- tetragonal Cu₄ScTiZn₂ in P4/mmm: r²SCAN Zn 3d PDOS per atom integrated over occupied states 10, mean energy of the filled zinc 3d states measured from the Fermi level -7.25 eV